Calculated properties

r²SCAN gives a recoiling Si atom in SiGe in F-43m (bonded to 4 Ge, 144-atom cell at 0 K, kicked along [-1 1 0.2], 43° from pointing at a bonded neighbour, on a line that passes 0.5 Å from the Si atom 3.9 Å ahead, one trajectory after a recoil of 11.9 eV) (remark: not checked against measurements) a trajectory maximum of E_pot − E_pot(perfect crystal) of 10.27 eV.
r²SCAN predicts that a recoiling C atom in carbon (C) in Fd-3m (struck atom bonded to 4 C, 27.1 eV transferred, single event, 184 atoms per cell, 0 K, initial momentum along [-0.04 -0.73 1], 35° off the direction to a bonded atom, C lying 2.5 Å downrange at a lateral offset of 0.4 Å) (remark: not checked against measurements) has a trajectory maximum of E_pot − E_pot(perfect crystal) of 23.46 eV.
r2SCAN molecular dynamics predicts that a recoiling O atom in hafnia (HfO2) (monoclinic baddeleyite structure, axes a < b < c, β = 99°, bonded to 3 Hf, 192-atom cell at 0 K, kicked along [0.79 -1 0.68], 33° from pointing at a bonded neighbour, on a line that passes 1.0 Å from the O atom 2.6 Å ahead, one trajectory after a recoil of 29.7 eV) has a PE at 314.62 fs, referenced to the perfect lattice of 14.26 eV and a PE at 468.37 fs, referenced to the perfect lattice of 11.81 eV.
RPBE on r2SCAN geometries predicts that a recoiling Si atom in silicon carbide (SiC) in P63mc (4H polytype, PKA on one of the inequivalent sites with 4 C nearest neighbors, 192-atom supercell at 0 K, recoil away from a bonded neighbor about 3° off that bond axis, 69° from the closest bond direction, 69° from the c axis, impact parameter 1.6 Å with the C atom 3.2 Å ahead, single trajectory at a PKA energy of 24.8 eV) (remark: not checked against measurements) has a trajectory maximum of E_pot − E_pot(perfect crystal) of 20.70 eV.
HSE06 on r2SCAN geometries predicts that a recoiling N atom in aluminum nitride (AlN) in P63mc (WZ, 4 bonds to Al, 192-atom cell, 0 K, knock-on ≈3° off [10-10], 59° from head-on with a bonded atom, impact parameter b = 0.5 Å to Al 3.6 Å ahead, E_PKA = 15.7 eV, single run) (remark: not checked against measurements) has a trajectory maximum of E_pot − E_pot(perfect crystal) of 13.43 eV.
RPBE on r2SCAN geometries gives a recoiling Si atom in silicon dioxide (SiO2) (α-quartz type, 4-fold O coordination, 180 atoms per supercell, 0 K, a single 29.7 eV knock-on event about 3° off the compression direction of one of the atom's bonds, at 3° to the vector to a bonded atom and 109° to the c axis, aimed 0.1 Å wide of the O atom 1.6 Å downrange) (remark: not checked against measurements) a trajectory maximum of E_pot − E_pot(perfect crystal) of 19.77 eV.
RPBE on r2SCAN geometries gives a recoiling Al atom in aluminum oxide (Al2O3) (corundum structure, PKA coordinated by 6 O, 190-atom supercell at 0 K, recoil direction [1 -0.1 -0.9 0.02], 42° from the direction to a bonded neighbor, impact parameter 0.5 Å with the Al atom 2.8 Å ahead, single trajectory, PKA energy 88.7 eV) (remark: not checked against measurements) a trajectory maximum of E_pot − E_pot(perfect crystal) of 59.84 eV.
RPBE on r2SCAN geometries gives a recoiling Ga atom in gallium(III) nitride (GaN) in P63mc (wurtzite phase, primary knock-on atom with 4 N nearest neighbors, 192-atom simulation cell, T = 0 K, initial velocity ~3° from antiparallel to the vector to one of them, 67° from the vector to a nearest neighbor and 72° from the c-axis, aimed 1.3 Å wide of the Ga atom 4.3 Å ahead, one 24.8 eV recoil event) (remark: not checked against measurements) a trajectory maximum of E_pot − E_pot(perfect crystal) of 18.93 eV.
r2SCAN molecular dynamics gives a recoiling N atom in Si3N4 (β-Si3N4 structure, on a threefold axis, bonded to 3 Si, 182-atom cell at 0 K, kicked along [-0.81 1 -0.19 -0.42], 18° from pointing at a bonded neighbour, on a line that passes 0.6 Å from the Si atom 1.6 Å ahead, one trajectory after a recoil of 32.6 eV) a PE at 291.49 fs, referenced to the perfect lattice of 15.57 eV.
r2SCAN molecular dynamics predicts that a recoiling As atom in GaAs in F-43m (bonded to 4 Ga, 144-atom cell at 0 K, kicked about 3° off [111], 68° from pointing at a bonded neighbour, on a line that passes 2.1 Å from the Ga atom 4.2 Å ahead, one trajectory after a recoil of 11.9 eV) has a PE at 680.11 fs, referenced to the perfect lattice of 8.49 eV.
RPBE on r2SCAN geometries predicts that a recoiling Si atom in silicon (Si) in Fd-3m (PKA bonded to 4 Si, 144-atom supercell, T = 0 K, recoil about 3° off [-1-1-1] and 69° from the direction to a bonded neighbor, impact parameter 2.0 Å with the Si atom 4.0 Å ahead, single trajectory at a PKA energy of 10.9 eV) (remark: not checked against measurements) has a trajectory maximum of E_pot − E_pot(perfect crystal) of 8.64 eV.
r2SCAN molecular dynamics predicts that a recoiling Ge atom in Ge in Fd-3m (bonded to 4 Ge, 144-atom cell at 0 K, kicked about 3° off [110], 37° from pointing at a bonded neighbour, on a line that passes 0.2 Å from the Ge atom 4.0 Å ahead, one trajectory after a recoil of 32.6 eV) has a PE at 59.76 fs, referenced to the perfect lattice of 13.45 eV, a PE at 88.85 fs, referenced to the perfect lattice of 15.61 eV, a PE at 135.23 fs, referenced to the perfect lattice of 21.57 eV, a PE at 197.81 fs, referenced to the perfect lattice of 23.48 eV, a PE at 296.34 fs, referenced to the perfect lattice of 20.22 eV and a PE at 448.29 fs, referenced to the perfect lattice of 17.51 eV.
r2SCAN molecular dynamics predicts that a recoiling Mg atom in magnesia (MgO) in Fm-3m (PKA bonded to 6 O, 184-atom supercell, T = 0 K, recoil about 3° off [100] and 3° from the direction to a bonded neighbor, impact parameter 0.1 Å with the O atom 2.1 Å ahead, single trajectory at a PKA energy of 117 eV) has a PE at 34.3 fs, referenced to the perfect lattice of 69.16 eV, a PE at 51.47 fs, referenced to the perfect lattice of 65.33 eV, a PE at 76.3 fs, referenced to the perfect lattice of 62.47 eV, a PE at 113.99 fs, referenced to the perfect lattice of 49.09 eV, a PE at 171.57 fs, referenced to the perfect lattice of 46.76 eV and a PE at 257.46 fs, referenced to the perfect lattice of 36.63 eV.
r2SCAN molecular dynamics predicts that a recoiling S atom in molybdenum disulphide (MoS2) (polytype 2H, knock-on atom with 3 bonds to Mo, 150-atom box at 0 K, r2SCAN+rVV10 cell parameters, knock-on direction roughly 3° from [000-1] and 128° away from heading toward a bonded neighbor, Mo atom 4.7 Å ahead lying 0.2 Å off the launch axis, initial kinetic energy 8.29 eV, one simulation) has a PE at 4.52 fs, referenced to the perfect lattice of 0.62 eV, a PE at 6.17 fs, referenced to the perfect lattice of 1.04 eV, a PE at 7.87 fs, referenced to the perfect lattice of 1.51 eV, a PE at 11.47 fs, referenced to the perfect lattice of 2.54 eV, a PE at 17.52 fs, referenced to the perfect lattice of 4.13 eV and a PE at 27.79 fs, referenced to the perfect lattice of 6.17 eV.